First-principles data

Task: estimate the CCSD(T)//ωB97X-D3(BJ) result for the gas-phase dissociation Zr(NH2)(NMe2) → Zr(NMe2) + NH2 (remark: not checked against measurements; a ground state's spin is unsure).
Answer: bond dissociation energy D_0 4.20 eV

Task: estimate the PBE0-D3(BJ)//ωB97X-D3(BJ) result for the gas-phase dissociation C2H3F → CH2=CF + H (parent molecule: fluoroethylene) (remark: not checked against measurements).
Answer: bond dissociation energy D_0 4.61 eV

Task: estimate the CCSD(T)//ωB97X-D3(BJ) result for the gas-phase dissociation AlH2(OEt) → AlH(OEt) + H (remark: not checked against measurements).
Answer: bond dissociation energy D_0 3.61 eV

Task: estimate the r²SCAN-D4//ωB97X-D3(BJ) result for gas-phase NiO homolysis to Ni and O (remark: not checked against measurements; the double hybrid and the other functionals disagree; an electronic state is unsure).
Answer: bond dissociation energy D_0 4.29 eV

Task: estimate the PBE0-D3(BJ)//ωB97X-D3(BJ) result for the gas-phase dissociation InH2(hmds) → InH2 + hmds (hmds: bis(trimethylsilyl)amido) (remark: not checked against measurements).
Answer: bond dissociation energy D_0 3.36 eV

Task: estimate the r²SCAN-D4//ωB97X-D3(BJ) result for SiCl(NH3) → SiCl + NH3 (gas phase) (remark: not checked against measurements).
Answer: bond dissociation energy D_0 0.96 eV

Task: estimate the B2GP-PLYP-D3(BJ)//ωB97X-D3(BJ) result for the gas-phase dissociation AlMe(O2CH) → Al(O2CH) + CH3 (remark: not checked against measurements).
Answer: bond dissociation energy D_0 1.83 eV

Task: estimate the B2GP-PLYP-D3(BJ)//ωB97X-D3(BJ) result for the reaction SnH2(NH2)2(g) → SnH(NH2)2(g) + H(g) (remark: not checked against measurements).
Answer: bond dissociation energy D_0 2.96 eV

Q: What does PBE0-D3(BJ)//ωB97X-D3(BJ) give for Co(CO)2(NO)(NH3) → Co(CO)2(NH3) + NO (gas phase) (remark: not checked against measurements)?
A: The bond dissociation energy D_0 is 1.98 eV.

Q: What does r²SCAN-D4//ωB97X-D3(BJ) give for the gas-phase dissociation Mn(allyl)2 → Mn(allyl) + allyl (remark: not checked against measurements; a ground state's spin is unsure)?
A: The bond dissociation energy D_0 is 2.25 eV.

Task: estimate the r²SCAN-D4//ωB97X-D3(BJ) result for the gas-phase dissociation RhMeCl2 → RhMeCl + Cl (remark: not checked against measurements; a ground state's spin is unsure).
Answer: bond dissociation energy D_0 3.38 eV

Q: What does CCSD(T)//ωB97X-D3(BJ) give for the reaction FeH2(CO)2(g) → FeH(CO)2(g) + H(g) (remark: not checked against measurements; some of this molecule's thresholds have a large triples correction; a ground state's spin is unsure)?
A: The bond dissociation energy D_0 is 2.64 eV.